| compound | symmetry | functional | remark | energy of mixing from MgZnF4 and MgZnH4 in the P-421m structure [meV/atom] |
|---|---|---|---|---|
| MgZnH3F | Cm | PET-MAD-S 1.6 (machine-learned potential) | doubtful: the cell and its end members may not have kept one structure | 16.30 |